Ba1 Ga1 Sb3 Sn1 (space group No. 11) was studied in MS2, where its density of states N(E) averaged over approximately E_F ± 0.4 eV equals 0.225 states/eV per atom.
A neutral Mg-on-Ir antisite in Ir4 Mg3 Zr1 (space group No. 123) (cell size N_atoms = 32) was studied in DFT (PBEsol), where its density of states N(E) averaged over approximately E_F ± 0.4 eV equals 0.328 states/eV per atom.
Within GFN1-xTB (tight binding), a B dopant on a S site in niobium(II) sulfide (NbS) (space group No. 156) (substitution level 1/18) (remark: doubtful: it relaxed to a cell whose proportions differ from the given one's by over 8%) is found to have a density of states N(E) averaged over approximately E_F ± 0.4 eV of 1.493 states/eV per atom.
An As dopant on a S site in Br5 Cs2 S1 W1 (space group No. 107) (substitution level 1/4) was studied in r²SCAN+SOC (remark: doubtful: the average over energy may be far from the value at the Fermi level itself, and can even change the other way), where its density of states N(E) averaged over approximately E_F ± 0.4 eV equals 0.305 states/eV per atom.
Co1 Ge4 Ni6 (space group No. 156) was studied in r²SCAN+rVV10, where its density of states N(E) averaged over approximately E_F ± 0.4 eV equals 0.546 states/eV per atom.
Within vdW-DF-cx, a Re dopant on a W site (next to 8 Al and 4 Cu) in Al10 Co1 Cu1 W4 (space group No. 123) (25% Re-doped) is found to have a density of states N(E) averaged over approximately E_F ± 0.4 eV of 0.426 states/eV per atom, a spin polarisation near the Fermi level of -21.53 %, a total magnetic moment per cell of 1.695 Bohr magnetons and a max. atomic spin moment m_s of 1.086 Bohr magnetons.
A Ru dopant on an In site in Ni3Sn-type Ni3In (substitution level 1/6) was studied in r2SCAN meta-GGA, where its density of states N(E) averaged over approximately E_F ± 0.4 eV equals 0.891 states/eV per atom, its spin polarisation near the Fermi level equals -40.02 %, its total magnetic moment per cell equals 8.32 Bohr magnetons and its max. atomic spin moment m_s equals 1.403 Bohr magnetons.
Within DFT-LDA, C3 Si5 (space group No. 156) is found to have a density of states N(E) averaged over approximately E_F ± 0.4 eV of 0.209 states/eV per atom.
Al1 Cd11 Fe2 (space group No. 8) was studied in WC, where its density of states N(E) averaged over approximately E_F ± 0.4 eV equals 0.575 states/eV per atom, its spin polarisation near the Fermi level equals -47.57 % and its max. atomic spin moment m_s equals 2.483 Bohr magnetons.
A Mo dopant on a Ti site (3-fold site) in C5 Hf4 Ti4 (space group No. 160) (6.25% Mo-doped) was studied in HSE06 hybrid DFT (remark: doubtful: the average over energy may be far from the value at the Fermi level itself, and can even change the other way), where its density of states N(E) averaged over approximately E_F ± 0.4 eV equals 0.288 states/eV per atom.
Pd6Ga6AlCd2 (space group R-3) was studied in r2SCAN meta-GGA (remark: doubtful), where its density of states N(E) averaged over approximately E_F ± 0.4 eV equals 0.325 states/eV per atom.
Within HSE06 hybrid DFT, an O dopant on a F site (site 1 of 3) in F6 K3 Zn1 (space group No. 2) (substitution level 1/18) is found to have a density of states N(E) averaged over approximately E_F ± 0.4 eV of 0.386 states/eV per atom.
Within rVV10, a Sb dopant on a Se site (next to 1 Hf and 2 Sn) in Hf2 Se10 Sn2 Zr1 (space group No. 2) (substitution level 1/20) is found to have a density of states N(E) averaged over approximately E_F ± 0.4 eV of 0.195 states/eV per atom.
B6 Nb7 S1 (space group No. 2) (large pair separation) was studied in mBEEF, where its density of states N(E) averaged over approximately E_F ± 0.4 eV equals 0.364 states/eV per atom.
Within DFT (PBEsol), Al2 Cu3 Pt2 (space group No. 160) is found to have a density of states N(E) averaged over approximately E_F ± 0.4 eV of 0.422 states/eV per atom.
Within optB88-vdW, Pd substituting for Au (site 1 of 2) in AuIn2 (space group P31m) (1 in 9) is found to have a density of states N(E) averaged over approximately E_F ± 0.4 eV of 0.408 states/eV per atom.
Al1 Ni1 Pd1 Rh1 (space group No. 216) was studied in HSE06 hybrid DFT, where its density of states N(E) averaged over approximately E_F ± 0.4 eV equals 0.576 states/eV per atom, its spin polarisation near the Fermi level equals -75.11 % and its max. atomic spin moment m_s equals 1.109 Bohr magnetons.
A neutral B interstitial in La2 Nb2 O5 S2 (space group No. 139) (cell size N_atoms = 33) was studied in r2SCAN meta-GGA, where its density of states N(E) averaged over approximately E_F ± 0.4 eV equals 0.098 states/eV per atom.
Within SOGGA, Hf1 Mg3 Ni4 (space group No. 123) is found to have a density of states N(E) averaged over approximately E_F ± 0.4 eV of 0.605 states/eV per atom.
Within HSE06 hybrid DFT, Cd substituting for Ga in Ba2Pt5Ga4 (space group Fmmm) (1 in 12) is found to have a density of states N(E) averaged over approximately E_F ± 0.4 eV of 0.299 states/eV per atom.
A W dopant on a Nb site (14-fold site) in Mo1 Nb5 Ti2 (space group No. 139) (substitution level 1/20) was studied in DFT-LDA, where its density of states N(E) averaged over approximately E_F ± 0.4 eV equals 1.449 states/eV per atom.
A neutral missing Ta atom (15-fold site) in Co3 Ta4 (space group No. 191) (cell size N_atoms = 28) was studied in HSE06 hybrid DFT, where its density of states N(E) averaged over approximately E_F ± 0.4 eV equals 0.517 states/eV per atom.
Within r2SCAN meta-GGA, a neutral missing C atom (site 1 of 3) in C3 Nb2 Ta3 Ti1 (space group No. 156) (cell size N_atoms = 36) is found to have a density of states N(E) averaged over approximately E_F ± 0.4 eV of 0.564 states/eV per atom.
A neutral missing Ru atom in Ga3 Ru1 Sr2 (space group No. 194) (cell size N_atoms = 36) was studied in optB88-vdW, where its density of states N(E) averaged over approximately E_F ± 0.4 eV equals 0.631 states/eV per atom.
A Ga dopant on a Zr site in CdI2-type zirconium(IV) telluride (25% Ga-doped) was studied in DFT-LDA, where its density of states N(E) averaged over approximately E_F ± 0.4 eV equals 0.452 states/eV per atom.
In substituting for Co in L12 TaCo3 (space group Pm-3m) (1 in 24) was studied in HSE06 hybrid DFT, where its density of states N(E) averaged over approximately E_F ± 0.4 eV equals 0.372 states/eV per atom.
Within DFT (PBEsol), a neutral Ag-on-Pt antisite in PtAgCu3 (space group I4mm) (25-atom cell) (remark: doubtful) is found to have a density of states N(E) averaged over approximately E_F ± 0.4 eV of 0.368 states/eV per atom.
Within rev-vdW-DF2, a neutral Mg-on-Sn antisite in In1 Mg7 Sn2 (space group No. 139) (cell size N_atoms = 30) is found to have a density of states N(E) averaged over approximately E_F ± 0.4 eV of 0.322 states/eV per atom.
An Al dopant on an As site (site 2 of 2) in As5 Ca8 S1 (space group No. 82) (substitution level 1/10) was studied in r²SCAN+SOC, where its density of states N(E) averaged over approximately E_F ± 0.4 eV equals 0.049 states/eV per atom.
ScHfNi (space group Pnma) was studied in r²SCAN+rVV10, where its density of states N(E) averaged over approximately E_F ± 0.4 eV equals 0.660 states/eV per atom.
Cr1 N4 Nb1 Ti2 (space group No. 10) was studied in r2SCAN meta-GGA, where its density of states N(E) averaged over approximately E_F ± 0.4 eV equals 0.464 states/eV per atom, its spin polarisation near the Fermi level equals 9.18 % and its max. atomic spin moment m_s equals 2.329 Bohr magnetons.
Within vdW-DF3-opt2, a Zn dopant on a Mg site in Ag5 Cu1 Mg2 (space group No. 55) (substitution level 1/8) is found to have a density of states N(E) averaged over approximately E_F ± 0.4 eV of 0.289 states/eV per atom.